According to rev-vdW-DF2//r²SCAN+rVV10, the reaction Ga* + F* + Si(CH3)3(OCH3)(g) → Ga(OCH3)* + SiF(CH3)3(g) at a top Ga atom (originally bonded to 3 F and 2 O) on F-terminated β-Ga2O3(010) (11.6 F/nm²) (cell area 1.37 nm²) (remark: not checked against measurements; the surface is metastable, as it has a lower form) has a reaction energy ΔE for taking up the ligand of -0.73 eV.
According to rev-vdW-DF2//r²SCAN+rVV10, the reaction Hf(NMe2)3* + F* + HNMe2(g) → Hf(NMe2)4* + HF(g) at a top Hf atom (originally bonded to 5 F and 1 O) on amorphous HfO2 with 6.7 F per nm² (1.19 nm² cell) (remark: not checked against measurements; a state may be metastable; one patch of a glass that a learned potential made; the surface is metastable, as it has a lower form) has a reaction energy ΔE for taking up the ligand of 2.11 eV.
According to rev-vdW-DF2//r²SCAN+rVV10, the reaction Zn(NMe2)* + Cl* + HNMe2(g) → Zn(NMe2)2* + HCl(g) at a top Zn atom (originally bonded to 4 Cl) on δ-ZnCl2 cut to expose its (100) plane (cell area 1.82 nm²) (remark: not checked against measurements) has a reaction energy ΔE for taking up the ligand of 0.80 eV.
At the RPBE//r²SCAN+rVV10 level, the reaction Al(SCH3)2* + F* + CH3SH(g) → Al(SCH3)3* + HF(g) at the added Al atom (originally bonded to 5 F) on α-AlF3(01-12) decorated with a single added AlF3 unit (cell area 1.92 nm²) (remark: not checked against measurements) shows a reaction energy ΔE for taking up the ligand of 0.95 eV.
According to HSE06-D3(BJ)//r²SCAN+rVV10, the reaction Zr* + F* + Ga(NMe2)3(g) → Zr(NMe2)* + GaF(NMe2)2(g) at a top Zr atom (originally bonded to 6 F) on (-111)-oriented β-ZrF4 surface (cell area 1.80 nm²) (remark: not checked against measurements) has a reaction energy ΔE for taking up the ligand of 0.05 eV.
At the RPBE//r²SCAN+rVV10 level, the reaction Sc* + F* + HCOOH(g) → Sc(HCOO)* + HF(g) at a top Sc atom (originally bonded to 5 F) on ScF3(100) at its fivefold site (cell area 1.62 nm²) (remark: not checked against measurements) shows a reaction energy ΔE for taking up the ligand of -0.22 eV.
At the r²SCAN+rVV10 level, the reaction Ni(CH3)* + Cl* + CH4(g) → Ni(CH3)2* + HCl(g) at a top Ni atom (originally bonded to 5 Cl) on NiCl2 (10-14) surface (cell area 1.44 nm²) (remark: not checked against measurements; another spin state is close in energy; includes a rearrangement of the surface) shows a reaction energy ΔE for taking up the ligand of 2.01 eV.
At the ωB97M-V//r²SCAN+rVV10 level, the reaction HfBr2* + F* + SiBr4(g) → HfBr3* + SiFBr3(g) at a top Hf atom (originally bonded to 6 F) on amorphous HfF4 (1.39 nm² cell) (remark: not checked against measurements; a state may be metastable; one site of one small amorphous model) shows a reaction energy ΔE for taking up the ligand of -0.09 eV.
According to RPBE//r²SCAN+rVV10, the reaction La(CH3)2* + F* + Al(CH3)3(g) → La(CH3)3* + AlF(CH3)2(g) at a top La atom (originally bonded to 9 F) on LaF3 (0001) surface (cell area 1.33 nm²) (remark: not checked against measurements) has a reaction energy ΔE for taking up the ligand of 1.46 eV.
At the r²SCAN+rVV10 level, the reaction Ti(OCH3)3* + CH3OH(g) → Ti(OCH3)4* + H* (on O) at a top Ti atom (originally bonded to 5 O) on bare (110) surface of rutile TiO2 (cell area 1.15 nm²) (remark: not checked against measurements; a state may be metastable; sensitive to the slab's thickness) shows a reaction energy ΔE for taking up the ligand of -0.82 eV.
At the r²SCAN+rVV10 level, the reaction Li* + F* + HNMe2(g) → Li(NMe2)* + HF(g) at a top Li atom (originally bonded to 5 F) on LiF(100) (1.18 nm² cell) (remark: not checked against measurements) shows a reaction energy ΔE for taking up the ligand of 2.99 eV.
According to ωB97M-V//r²SCAN+rVV10, the reaction Zn* + CH3CN(g) → Zn(CH3CN)* at a top Zn atom (originally bonded to 4 F and 1 O) on fluorinated (10-10) facet of wurtzite-phase ZnO carrying 11.9 F per square nanometre (cell area 1.34 nm²) (remark: not checked against measurements; the surface is metastable, as it has a lower form) has a reaction energy ΔE for taking up the ligand of -0.93 eV.
At the HSE06-D3(BJ)//r²SCAN+rVV10 level, the reaction AlH2* + F* + SiH4(g) → AlH3* + SiH3F(g) at a top Al atom (originally bonded to 3 O and 3 F) on fluorinated α-Al2O3(0001) with 15.3 F/nm² (cell area 1.37 nm²) (remark: not checked against measurements) shows a reaction energy ΔE for taking up the ligand of 0.93 eV.
At the ωB97M-V//r²SCAN+rVV10 level, the reaction Si* + F* + Ga(NMe2)3(g) → Si(NMe2)* + GaF(NMe2)2(g) at a top Si atom (originally bonded to 3 O and 1 F) on a-SiO2 with 4.1 F/nm² (cell area 1.45 nm²) (remark: not checked against measurements; a state may be metastable; one patch of a glass that a learned potential made) shows a reaction energy ΔE for taking up the ligand of -0.03 eV.
According to rev-vdW-DF2//r²SCAN+rVV10, the reaction Zr(tfac)2* + Htfac(g) → Zr(tfac)3* + H* (on O) (tfac = trifluoroacetylacetonate) at a top Zr atom (originally bonded to 6 O) on bare monoclinic ZrO2(-111) (1.33 nm² cell) (remark: not checked against measurements; a state may be metastable; crowded by its periodic images; the last uptake includes an O atom's return to its site) has a reaction energy ΔE for taking up the ligand of 0.02 eV.
At the rev-vdW-DF2//r²SCAN+rVV10 level, the reaction Hf(CH3)2* + F* + CH4(g) → Hf(CH3)3* + HF(g) at the added Hf atom (originally bonded to 6 F) on HfF4(100) with one added HfF4 unit (1.52 nm² cell) (remark: not checked against measurements) shows a reaction energy ΔE for taking up the ligand of 2.26 eV.
At the HSE06-D3(BJ)//r²SCAN+rVV10 level, the reaction In(NMe2)* + F* + Ga(NMe2)3(g) → In(NMe2)2* + GaF(NMe2)2(g) at a top In atom (originally bonded to 6 F) on InF3(01-12) (1.17 nm² cell) (remark: not checked against measurements) shows a reaction energy ΔE for taking up the ligand of 0.10 eV.
According to HSE06-D3(BJ)//r²SCAN+rVV10, the reaction Y(OCH3)2* + F* + CH3OH(g) → Y(OCH3)3* + HF(g) at a top Y atom (originally bonded to 8 F) on YF3 (010) surface (cell area 1.66 nm²) (remark: not checked against measurements; a state may be metastable) has a reaction energy ΔE for taking up the ligand of 0.88 eV.
At the r²SCAN+rVV10 level, the reaction Ga(acac)* + F* + Sn(acac)2(g) → Ga(acac)2* + SnF(acac)(g) at the added Ga atom (originally bonded to 6 F) on GaF3(01-12) with one added GaF3 unit (2.01 nm² cell) (remark: not checked against measurements; a state may be metastable) shows a reaction energy ΔE for taking up the ligand of -0.98 eV.
According to RPBE//r²SCAN+rVV10, the reaction Y(CH3)* + F* + Al(CH3)3(g) → Y(CH3)2* + AlF(CH3)2(g) at a top Y atom (originally bonded to 3 O and 3 F) on fluorinated bixbyite Y2O3(111), with 3.1 F per nm² (1.94 nm² cell) (remark: not checked against measurements; a state may be metastable) has a reaction energy ΔE for taking up the ligand of 1.07 eV.
According to ωB97M-V//r²SCAN+rVV10, the reaction Zn* + F* + SiCl4(g) → ZnCl* + SiFCl3(g) at a top Zn atom (originally bonded to 5 F) on ZnF2 (110) surface (cell area 1.65 nm²) (remark: not checked against measurements) has a reaction energy ΔE for taking up the ligand of -0.81 eV.
According to r²SCAN+rVV10, the reaction Al* + PMe3(g) → Al(PMe3)* at a top Al atom (originally bonded to 4 F and 2 O) on AlOF in the amorphous phase (for a reconstructed variant of the surface, lateral cell area 1.39 nm²) (remark: not checked against measurements; a state may be metastable; one site of one small amorphous model) has a reaction energy ΔE for taking up the ligand of -1.00 eV.
At the rev-vdW-DF2//r²SCAN+rVV10 level, the reaction InCl* + F* + HCl(g) → InCl2* + HF(g) at a top In atom (originally bonded to 3 O and 3 F) on fluorine-terminated bixbyite-type In2O3(111) with a F surface density of 3.4 nm⁻² (cell area 1.78 nm²) (remark: not checked against measurements; a state may be metastable) shows a reaction energy ΔE for taking up the ligand of -0.31 eV.
At the r²SCAN+rVV10 level, the reaction Cu* + Cl* + Hhfac(g) → Cu(hfac)* + HCl(g) at a top Cu atom (originally bonded to 4 Cl) on CuCl2 (001) surface (cell area 1.67 nm²) (remark: not checked against measurements; a lower magnetic state may exist) shows a reaction energy ΔE for taking up the ligand of 1.43 eV.